At the PBEsol at r2SCAN's lattice level, the complex formed by an interstitial H atom and a substitutional Ga impurity at the Ge site in rutile GeO2 (charge 0, C1 symmetry, local vibrational mode: the highest of 3, mainly a stretch of O-H) shows a harmonic wavenumber of 3091 cm-1.
At the PBEsol at r2SCAN's lattice level, the complex formed by an interstitial H atom and a substitutional Sn impurity at the Si site in α-quartz SiO2 (charge -1, C1 symmetry, local vibrational mode: the highest of 2, mainly a stretch of O-H) (remark: rough, as the stretch pulls hard on its neighbours) shows a harmonic wavenumber (72-site cell, one k-point) of 2862 cm-1.
At the rev-vdW-DF2 level, the band of the wag of SH2 bonded to Zn (mixed with the bend of SH bonded to Zn; rock of SH2 bonded to Zn; the higher in wavenumber of 2 such; one mode per cell) on zinc-blende ZnS(110), with one H2S for each top Zn, a third of them split into SH and H (1.2 nm² cell) shows a harmonic wavenumber of 616 cm-1.
According to rev-vdW-DF2, the band of the Si-H stretch of SiH bonded to two Cl and Si (one mode per cell) at the reacting site after the step SiH2Cl2(g) → SiHCl2* + H* (at the two atoms of one dimer (bare Si and bare Si)) on clean Si0.5Ge0.5(001)-2×1 (supercell cross-section 2.5 nm²) (remark: the product may have lower forms) has a harmonic wavenumber of 2134 cm-1.
At the GGA-PBEsol level, the band of the O-H stretch of OH bonded to Hf (one mode per cell) at the reacting site before the step O-H* + SiMe3Cl → O-SiMe3* + HCl on HfO2(-111) (monoclinic, hydroxylated, terminal OH 2.3/nm², bridging OH 2.3/nm²) (supercell cross-section 1.3 nm²) (remark: such values missed their lab check in r2SCAN+rVV10) shows a harmonic wavenumber of 3704 cm-1.
According to r2SCAN+rVV10, the band of the O-H stretch of OH bonded to two Al (5 modes per cell) at the reacting site after the step O-H* + HfI4 → O-HfI3* + HI on hydroxylated (0001) surface of α-Al2O3 at a bridging OH coverage of 15.3 nm⁻² (supercell cross-section 1.4 nm²) (remark: such values missed their lab check in r2SCAN+rVV10; the product may have lower forms) has a harmonic wavenumber (intensity-weighted mean) of 3756 cm-1, an anharmonic wavenumber (Morse estimate) of 3556 cm-1 and a harmonic wavenumber with D in place of H of 2736 cm-1.
According to RPBE at r2SCAN's lattice, the complex formed by a substitutional Te impurity and a substitutional B impurity in diamond cubic Si (charge 0, Cs but nearly C3v symmetry, local vibrational mode: the 2nd highest of 2) has a harmonic wavenumber (64-site cell, one k-point) of 623 cm-1.
According to PBEsol at r2SCAN's lattice, the complex formed by an interstitial O atom and an interstitial H atom in 4H-SiC (P6_3mc) (4H polytype, charge +1, Cs symmetry, local vibrational mode: the 3rd highest of 7, mainly a stretch of C-O) has a harmonic wavenumber of 1151 cm-1.
According to ωB97X-D3(BJ), gaseous CaI2⁻ (doublet, anion of: calcium diiodide) has a harmonic wavenumber (mode 1 of 3 in ascending order) of 40 cm-1, a harmonic wavenumber (mode 2 of 3 in ascending order) of 180 cm-1 and a harmonic wavenumber (mode 3 of 3 in ascending order) of 251 cm-1.
At the ωB97X-D3(BJ) level, gaseous Te(NH2)⁺ (triplet, cation of: amidotellurium) (remark: a ground state's spin is unsure) shows a harmonic wavenumber (mode 1 of 6 in ascending order) of 271 cm-1, a harmonic wavenumber (mode 2 of 6 in ascending order) of 754 cm-1, a harmonic wavenumber (mode 3 of 6 in ascending order) of 807 cm-1, a harmonic wavenumber (mode 4 of 6 in ascending order) of 1553 cm-1, a harmonic wavenumber (mode 5 of 6 in ascending order) of 3540 cm-1 and a harmonic wavenumber (mode 6 of 6 in ascending order) of 3657 cm-1.
According to ωB97X-D3(BJ), gaseous SF2⁻ (doublet, anion of: sulfur difluoride) has a harmonic wavenumber (mode 1 of 4 in ascending order) of 57 cm-1, a harmonic wavenumber (mode 2 of 4 in ascending order) of 61 cm-1, a harmonic wavenumber (mode 3 of 4 in ascending order) of 443 cm-1 and a harmonic wavenumber (mode 4 of 4 in ascending order) of 455 cm-1.
According to r2SCAN+rVV10, the band of the symmetric N-H stretch of weakly hydrogen-bonded NH2 bonded to Si (4 modes per cell) at the reacting site before the step N-MoF5* + NH3 → N-MoF4(NH2)* + HF (earlier: MoF6 binds at N-H and loses F as HF; one surface proton had also moved) on β-Si3N4(0001) with 6.0 NH2 and 6.0 NH per nm² (1.5 nm² cell) (remark: such values missed their lab check in r2SCAN+rVV10) has a harmonic wavenumber (intensity-weighted mean) of 3519 cm-1 and a harmonic wavenumber with D in place of H of 2545 cm-1.
According to GGA-PBEsol, the band of the Mo-O stretch of O bonded to Mo and Ru (one mode per cell) at the reacting site after the step MoO2Cl2 → MoOCl2* + O* on Ru(0001) (clean) (supercell cross-section 1.0 nm²) (remark: such values missed their lab check in r2SCAN+rVV10; the product may have lower forms) has a harmonic wavenumber of 787 cm-1.
At the r2SCAN+rVV10 level, the band of the rock of NH2 bonded to Al (mixed with the Al-N stretch of NH2 bonded to Al; motion of the slab's own bonds; 7 modes per cell) at the reacting site before the step N-H* + HfCl4 → N-HfCl3* + HCl on AlN(10-10) passivated with one NH2 group on every outermost Al and one H atom on every outermost N (supercell cross-section 0.9 nm²) shows a harmonic wavenumber (intensity-weighted mean) of 732 cm-1 and a harmonic wavenumber with D in place of H of 574 cm-1.
At the ωB97X-D3(BJ) level, gaseous IrFCl2 (name: dichlorofluoroiridium) shows a harmonic wavenumber (mode 1 of 6 in ascending order) of 111 cm-1, a harmonic wavenumber (mode 2 of 6 in ascending order) of 144 cm-1, a harmonic wavenumber (mode 3 of 6 in ascending order) of 166 cm-1, a harmonic wavenumber (mode 4 of 6 in ascending order) of 425 cm-1, a harmonic wavenumber (mode 5 of 6 in ascending order) of 433 cm-1 and a harmonic wavenumber (mode 6 of 6 in ascending order) of 674 cm-1.
According to PBEsol at r2SCAN's lattice, the complex formed by an interstitial H atom and a substitutional B impurity at the Be site in wurtzite BeO (charge -2, C1 symmetry, local vibrational mode: the highest of 3, mainly a stretch of B-H) has a harmonic wavenumber of 2848 cm-1.